Calculated properties

| Crystal | Symmetry | Method | Result |
|---|---|---|---|
| monoclinic Cu2Mg(PO4)2 | #5 | r2SCAN+U | Cu 3d PDOS per atom integrated over occupied states 9.2; Cu 3d-band center vs. VBM (occupied states) -3.36 eV; P 3p PDOS per atom integrated over occupied states 1.0; P 3p-band center vs. VBM (occupied states) -5.38 eV; O 2p PDOS per atom integrated over occupied states 5.1; O 2p-band center vs. VBM (occupied states) -3.15 eV |
| monoclinic Ba3Th2UN6 | #12 | r2SCAN | resistivity–mean free path product along the worst axis 49.7 ×10⁻¹⁶ Ω m² |
| tetragonal SrAgTeF | #129 | r2SCAN | modulus of elasticity in shear 23.1 GPa; Young's modulus (Y) 60.4 GPa; Poisson's ratio (μ) 0.30; crystal density 6.24 g/cm3; K 50.8 GPa; universal anisotropy 0.46 |
| NaPuO(PO4) | C2/c | r2SCAN+U | Pu 6d PDOS per atom integrated over occupied states 1.4; Pu 6d-band center vs. VBM (occupied states) -4.23 eV; Pu 5f PDOS per atom integrated over occupied states 4.8; Pu 5f-band center vs. VBM (occupied states) -1.37 eV; P 3p PDOS per atom integrated over occupied states 1.0; P 3p-band center vs. VBM (occupied states) -6.08 eV |
| C4H8N4 | P21/c | r2SCAN+rVV10 | m_e* (15° from [101]) 1.6 m0; electron effective mass along b 2.3 m0; m_e* (26° from [10−1]) 3.7 m0 |
| trigonal Cs3TlHg2Br8 | #164 | r2SCAN+rVV10 shifted to the HSE06 gap | long-wavelength limit of the optical refractive index n_∞ 1.93; high-frequency dielectric constant ε_∞ 3.73; index of refraction at 589 nm 2.06; birefringence Δn at long wavelengths 0.114; birefringence at 589 nm 0.117; threshold energy for direct absorption of 1 per micrometer 3.05 eV |
| orthorhombic Ni2Pt5Ga | #55 | r2SCAN | largest on-site spin moment (sphere-integrated) 1.01 μB; energy by which the best altermagnetic configuration is favored over the best non-altermagnetic one -43 meV per magnetic atom |
| tetragonal MgZr2Ni9 | #123 | r2SCAN | abs. cross section per particle volume (small sphere in water, 400–700 nm) 10 μm²/μm³; abs. cross section per particle volume (small sphere in water, 700–1350 nm) 2.1 μm²/μm³ |
| La3Ni7Ga2 | R-3m | r2SCAN | unscreened free-electron (Drude) plasma energy 2.71 eV; lowest unscreened intraband plasma energy over electric-field directions 2.40 eV; lowest bulk plasmon energy 12.47 eV; negative of the ratio of the real to the imaginary part of the permittivity at 633 nm 0.10; fraction of incident sunlight absorbed by an opaque specimen 40 %; VLT (10 nm film) 22 % |
| monoclinic C6H6BrCuNO4 | #14 | r2SCAN+rVV10 | hull distance 271 meV per atom; cohesive energy per atom 4.73 eV atom⁻¹; crystal density 2.41 g/cm3 |
| MgPd3Ga2 | P-3m1 | r2SCAN | stiffness matrix element C11 211 GPa; stiffness matrix element C12 118 GPa; stiffness matrix element C13 92.3 GPa; stiffness matrix element C33 222 GPa; stiffness matrix element C44 30.1 GPa; stiffness matrix element C14 22.0 GPa |
| rhombohedral Ti6CBi | #166 | r2SCAN | N(E_F) with SOC 0.46 per eV per atom |
| TiCrSb | Pnma | r2SCAN | computed energy gap including spin-orbit interaction 0.00 eV |
| tetragonal AcHg2Al2 | #129 | r2SCAN | abs. cross section per particle volume (small sphere in water, 400–700 nm) 12 μm²/μm³; abs. cross section per particle volume (small sphere in water, 700–1350 nm) 5.6 μm²/μm³ |
| Sc4ZnSnO | Cmcm | r2SCAN | average interband contribution to Im(ε) in the 800–2500 nm range 32 |
| NiTeSe | P3m1 | r2SCAN+rVV10 | resistivity–mean free path product along the worst axis 16.1 ×10⁻¹⁶ Ω m² |
| tetragonal LaYSn | #139 | r2SCAN | resistivity–mean free path product along the worst axis 97.6 ×10⁻¹⁶ Ω m²; current spin polarization 51 % |
| orthorhombic V2FeRh5 | #55 | r2SCAN | EFG tensor eigenvalue V_zz for V -0.52 ×10²¹ V/m²; η_Q(V) 0.30; V quadrupolar coupling magnitude 0.649 MHz; highest zero-field quadrupole resonance frequency of the V nuclei 0.138 MHz; EFG tensor eigenvalue V_zz for Fe 3.43 ×10²¹ V/m²; η_Q(Fe) 0.42 |
| monoclinic Ba4Sn5Ge2 | #10 | r2SCAN | ε′(633 nm) -0.83; imaginary permittivity ε″ at 633 nm 16 |
| tetragonal PbHg2S2I2 | #127 | r2SCAN+rVV10 | band-gap shift per unit pressure -147 meV/GPa; computed ∂E_g/∂(ln V) 4.89 eV; computed a_V (lowest direct gap) 3.60 eV; K 33.3 GPa |
| Ca3MgBr6Cl2 | C2/m | r2SCAN+rVV10 | volume 29.3 A^3/atom |
| rhombohedral HfZr3Al8 | #160 | r2SCAN | Hf 5d PDOS per atom integrated over occupied states 3.1; centre of gravity of the occupied Hf 5d states with respect to the Fermi energy -1.93 eV; Zr 4d PDOS per atom integrated over occupied states 3.2; centre of gravity of the occupied Zr 4d states with respect to the Fermi energy -1.79 eV; Al 3p PDOS per atom integrated over occupied states 2.3; centre of gravity of the occupied Al 3p states with respect to the Fermi energy -3.86 eV |
| triclinic KTiBr3 | #1 | HSE06 | computed E_g^dir 2.59 eV |
| orthorhombic LiSr2NH2 | #62 | r2SCAN | r2SCAN-calculated gap in the absence of spin-orbit effects 1.80 eV |